When F-43m GaN(111)A on P63mc ZnO(0001)B is calculated with r2SCAN+rVV10, the interfacial work of separation is 4.55 J/m2 and the minimum distance across the interface d_min is 1.90 Å.
When the BaMg2P2 (0001)/BaAgSb (0001) interface is calculated with r2SCAN+rVV10, the interfacial work of separation is 0.430 J/m2, the minimum distance across the interface d_min is 2.91 Å and the interface dipole is 1.20 eV.
When Tl(0001) on ZnWO4(010) (wolframite structure) is calculated with r2SCAN+rVV10 (remark: this method failed a lab check: a work of adhesion's change between two substrates), the interfacial work of separation is 0.490 J/m2, the W_adh (upper limit 2 × metal surface energy) is 0.486 J/m2 and the angle of contact is 87.9 degrees.
We ran r2SCAN+rVV10 on the NaF (100)/KAlF4 (001) interface and found that its interfacial work of separation is 0.194 J/m2, its minimum distance across the interface d_min is 2.83 Å and its interface dipole is 0.624 eV.
When the Au (111)/PtS2 (0001) interface is calculated with r2SCAN+rVV10 (remark: this method failed a lab check: work of separation), the interfacial work of separation is 0.861 J/m2.
When the LuPd (100)/Y2MoO6 (110) interface is calculated with r2SCAN+rVV10 (remark: this method failed a lab check: work of separation), the interfacial work of separation is 3.36 J/m2.
We ran r2SCAN+rVV10 on R-3m AgScO2(0001) on P63/mmc MoSe2(0001) and found that its interfacial work of separation is 0.871 J/m2, its minimum distance across the interface d_min is 2.47 Å and its interface dipole is -0.197 eV.
We ran r2SCAN+rVV10 on the Nb3Pt (100)/MoSi2 (001) interface and found that its interfacial work of separation is 4.36 J/m2, its minimum distance across the interface d_min is 2.42 Å and its contact potential difference Φ(Nb3Pt) − Φ(MoSi2) is -0.843 eV.